Computed values

When the La-Ni compound LaNi₂ (P6/mmm) is calculated with r2SCAN meta-GGA, the mean energy of a set of vacancies is 1.76 eV.

We ran r2SCAN+rVV10 on Cu₃Be₂B₃Te₈ (P222₁) and found that its density is 6.03 g/cm³, its energy above competing phases is 118 meV/atom and its cohesive energy is 3.70 eV/atom.

When CdInAlGeP4 (I-4) is calculated with r2SCAN meta-GGA, the density is 4.13 g/cm³, the energy above competing phases is 11 meV/atom and the cohesive energy is 3.42 eV/atom.

When the (100) surface of Na₂Ba₃Ca₅B₆N₁₂ (P2/m) is calculated with r2SCAN meta-GGA (remark: may be polar), the surface energy is 1.14 J/m².

When niobium sulfide (Nb₂S₃) (P6̄m2) is calculated with r2SCAN meta-GGA, the largest atomic moment is 0.42 μB, the magnetisation is 0.00 T, the size of the spin polarisation at Fermi level is 0.00 % and the lead of parallel spins over the best other order is -12 meV per magnetic atom.

We ran r2SCAN meta-GGA on manganese iron germanide (Mn₅FeGe₃) (P6₃/mcm) and found that its bulk modulus is 93 GPa.

When arsenic anhydride (C2/c) is calculated with r2SCAN+rVV10, the density is 4.81 g/cm³, the energy above competing phases is 24 meV/atom and the cohesive energy is 4.15 eV/atom. Experimentally, As2O5 (P212121) has a cohesive energy of 4.0329 eV per atom (0 K). Experimentally, As2O5 (amorphous) has a density of 4.32 g/cm³ (298 K).

We ran r2SCAN meta-GGA on the (013) surface of Pd2RhTe3 (Pnma) and found that its work function is 4.93 eV.